Calculated properties

With HSE, we obtain for Pb<sub>3</sub>ZnS<sub>3</sub>Se (R3m) a calculated minimum vertical band gap of 0.819 eV.